Calculated properties

(10-1) IrZr4Si4 surface in C2/m, #12
functional: DFT (r2SCAN)
surface formation energy: 1.98 J/m2

NbMnAs in Pnma, (112) surface
functional: DFT (r2SCAN)
surface formation energy: 1.41 J/m2

(20-1) CrV3Zr4As4 surface in Pm, #6
functional: DFT (r2SCAN)
surface formation energy: 1.92 J/m2

(11-2) Tm3B49C7 surface in P1, #1
functional: DFT (r2SCAN)
surface formation energy: 2.63 J/m2

(100) Zn2Ir2Mn4C surface in P4/mmm, #123
functional: DFT (r2SCAN)
surface formation energy: 1.91 J/m2

(210) Sn3SrSe4 surface in Pm-3m, #221
functional: r2SCAN+rVV10
surface formation energy: 0.45 J/m2

(106) CoFe3Lu2Si4 surface in P4/nmm, #129
functional: DFT (r2SCAN)
surface formation energy: 1.74 J/m2

(210) GaFe surface in Pnma, #62
functional: DFT (r2SCAN)
surface formation energy: 1.13 J/m2

(010) SnInV6 surface in Amm2, #38
functional: DFT (r2SCAN)
surface formation energy: 1.93 J/m2

(001) W3Al2N6 surface in Cmcm, #63
functional: DFT (r2SCAN)
surface formation energy: 1.99 J/m2

(110) Rh2BiO6 surface in Pnnm, #58
functional: DFT (r2SCAN)
surface formation energy: 0.94 J/m2

(201) BiAg3Cl7 surface in Cm, #8
functional: r2SCAN+rVV10
remark: may be polar
surface formation energy: 0.20 J/m2